Computed values

Tc on Ga's site in wurtzite GaN (space group P63mc) (charge +2, spin 1, about C3v symmetry, nucleus: Ga with 4 N at 1.94 to 1.95 Å, 5.24 Å from the atom with the most spin) was studied in HSE06 (remark: the isotropic part lacks core polarization), where its ⁶⁹Ga A-tensor eigenvalue of least magnitude equals -0.80 MHz, its intermediate-magnitude principal value of the ⁶⁹Ga hyperfine tensor equals -1.23 MHz and its largest-magnitude principal value of the ⁶⁹Ga hyperfine tensor equals -1.23 MHz.